Calculated properties

PbCdTeO$_6$ in P-31c was studied in r2SCAN+rVV10, where its density equals 7.59 g/cm³, its energy above competing phases equals 17 meV/atom and its cohesive energy equals 3.84 eV/atom.